Calculated properties

With r²SCAN+rVV10, we obtain for the reaction Mo(PhEt)2 → C16H19Mo* + H* (by C-H scission; Mo(PhEt)2 = bis(ethylbenzene)molybdenum) at a full inhibitor layer of pyridine (bound by pyridine → C5H4N* + ½ H2; 4.6 per nm²) on bare Mo(110) surface (1.54 nm² surface unit cell) a Bader charge of the reacting Mo atom at the transition state of 0.27 e, a Bader charge of the reacting C atom at the transition state of -0.25 e and a Bader charge of the reacting H atom at the transition state of -0.17 e.
With PBE0-D3(BJ), we obtain for the gas-phase reaction Rh(MeCp)(cod) → Rh(cod) + MeCp (cod: 1,5-cyclooctadiene) a shortest Rh-C distance to the leaving ligand in the reactant of 2.196 Å, a longest Rh-C distance to the leaving ligand in the reactant of 2.271 Å, a total Wiberg-Mayer bond order to the leaving ligand of 1.06, a Bader charge on the leaving ligand in the reactant of -0.25 e and an electronic dissociation energy to unrelaxed fragments of 417 kJ/mol.
With scalar-relativistic PBE0, we obtain for a two-atom system of uncharged W and Tl in free space (lowest state found, referenced to the free atoms) (remark: not checked against measurements; lacks spin-orbit coupling, which matters here) an interaction energy (2 Å apart) of 4.656 eV, an interaction energy (2.2 Å apart) of 1.158 eV, an interaction energy (2.4 Å apart) of -0.626 eV and an interaction energy (2.6 Å apart) of -1.378 eV.
Calculations on the aqueous cleavage of the Si-H bond of Si-H at a corner of a ten-atom cage cut from silicon and capped with H, as on a (111) face (a cluster model of silicon) by HF (3 further explicit waters, etchant at 1 mol/L, direct path with no adduct) with LC-ωPBE-D3(BJ)/SMD//B3LYP-D4 (remark: this method missed its lab check) yield a Gibbs energy barrier at 25 °C (largest rise from the reactants or any minimum reached first) of 136.5 kJ/mol and a log10 of the Eyring rate per bond in s⁻¹ (25 °C, 1 mol/L of etchant) of -11.1.
With r²SCAN + defect scattering theory, we obtain for substitutional H (H_Al) in the off-centre configuration in Ni₂Al₃ [P3̄m1] (aluminum site, Wyckoff 1a) (remark: not checked against measurements) a residual resistivity in the dilute limit (averaged over directions) of 11.9 μΩ cm per at.%, a residual resistivity in the dilute limit (along a) of 10.0 μΩ cm per at.% and a residual resistivity in the dilute limit (along c) of 15.7 μΩ cm per at.%.
Calculations on the gas-phase reaction AuCl(C2Me2) → AuCl + butyne (C2Me2: 2-butyne, butyne: 2-butyne) with a collision-limit estimate on CCSD(T)//PBE0-D3(BJ) (remark: not checked against measurements) yield a log10 of an upper bound on the high-pressure rate constant in s⁻¹ (200 °C) of -4.3, a log10 of an upper bound on the high-pressure rate constant in s⁻¹ (300 °C) of -0.6 and a log10 of an upper bound on the high-pressure rate constant in s⁻¹ (400 °C) of 2.1.
With PBEsol on r²SCAN geometries, we obtain for Mn(N) in Mo₂N [I4₁/amd] (remark: not checked against measurements; the host's order may not be its lowest; the perfect host can distort, which makes this less sure) a solution energy (against bulk Mn and N2) of 4.70 eV.
With RPBE//r²SCAN+rVV10, we obtain for the reaction SnCl4(g) → SnCl3* + Cl* (dissociative adsorption) at two top atoms that surface each other across a trough (bare Si and bare Si) on otherwise H-covered Si(110) (1.25 nm² cell) (remark: not checked against measurements) a reaction energy (from the separated reactants to the product) of -2.04 eV.
Calculations on the gas-phase reaction of Pt(CH₃)₂(CO) with NH₃ giving the oxidative-addition product PtH(CH₃)₂(NH₂)(CO) with ωB97M-V//ωB97X-D3(BJ) (remark: this method missed its lab check on transition metals' reaction enthalpies; a species has a lower, rearranged form) yield a reaction enthalpy at 298 K of 47.6 kJ/mol, a Gibbs energy of reaction at 100 °C and 1 bar of 105.3 kJ/mol, a Gibbs energy of reaction at 200 °C and 1 bar of 120.6 kJ/mol, a Gibbs energy of reaction at 300 °C and 1 bar of 135.6 kJ/mol and a Gibbs energy of reaction at 400 °C and 1 bar of 150.4 kJ/mol.
With HSE06 ΔSCF on r²SCAN geometries, we obtain for Moᵢ in sapphire (Al₂O₃) (charge 0, atom: Al with 6 O at 1.82 to 2.04 Å, 4.7 Å from the defect) (remark: such values missed their lab check, which had only other elements) a core-level Al 2p binding-energy shift (relative to the perfect crystal) of 0.34 eV.
Calculations on the N_O defect in a-In-Ga-Zn-O with a cation ratio of In:Ga:Zn = 2:2:1 (EF at the CBM, chemical potentials referenced to ½N₂ and ½O₂) with DFT (r2SCAN) (remark: a learned potential made the glass; not checked against measurements, and a related check on crystals missed; a single hole may be bound too weakly) yield a standard deviation over sites of the formation energy (charge 0) of 0.18 eV.
Calculations on O(As) in ZB GaAs (charge +1, atom: Ga with 1 O at 2.02 Å and 3 As at 2.45 to 2.51 Å, 2.0 Å from the defect) with HSE06 ΔSCF on r²SCAN geometries (remark: such values missed their lab check, which had only other elements; one k-point can split like atoms by about 0.3 eV) yield a core-level Ga 2p binding-energy shift (relative to the perfect crystal) of 0.66 eV.
Calculations on tricarbonyl(trimethylenemethane)ruthenium adsorbed on a full inhibitor layer of (dimethylamino)trimethylsilane (bound by SiMe3(NMe2) + H* → SiC3H9* + C2H7N; 2.7 per nm²) on amorphous MoO3 with 4.1 OH per nm² (a model of molybdenum's native oxide) (1.46 nm² cell, gas at 10 Pa) with transition-state theory on optB88-vdW//r²SCAN+rVV10 (remark: not checked against measurements; one patch of a glass that a learned potential made; with estimated vibrations) yield a log10 of the equilibrium fractional coverage by the intact molecule, ignoring reactions (250 °C) of -7.9.
With rev-vdW-DF2, we obtain for complex of Cl_S and an adjacent in-plane V_S in a free-standing 2H-phase WS₂ monolayer a most stable charge with Fermi level in mid gap of 0.00 e.
With B2GP-PLYP-D3(BJ)//ωB97X-D3(BJ), we obtain for the gas-phase dissociative electron attachment e⁻ + MoCl4(NMe2) → MoCl3(NMe2) + Cl⁻ (remark: not checked against measurements; spin-contaminated) a thermochemical threshold energy at 0 K of -1.22 eV.
Calculations on N2O adsorbed on α-cristobalite SiO2(101) with 4.9 Si-CH3 per nm² (coverage 0.61 per nm², intact) with rev-vdW-DF2//r²SCAN+rVV10 (remark: not checked against measurements; at best metastable, as a reacted form is lower in r2SCAN+rVV10) yield an adsorption energy (negative if bound) of -0.19 eV.